Simulation summary

We ran r2SCAN+rVV10 on a free-standing (111) film of 8 cation layers cut from monoclinic (P21/c) HfO2 (in-plane lattice relaxed, with areas as cut, bare) (remark: not checked against measurements) and found that its average bond length d_avg of surface O coordinated to 2 metal atoms is 1.99 angstrom, its mean Bader charge qB of μ_2-O at the surface is -1.26 e, its average bond length d_avg of surface O coordinated to 3 metal atoms is 2.13 angstrom, its mean Bader charge qB of μ_3-O at the surface is -1.33 e, its average bond length d_avg of surface O coordinated to 4 metal atoms is 2.19 angstrom and its mean Bader charge qB of μ_4-O at the surface is -1.34 e.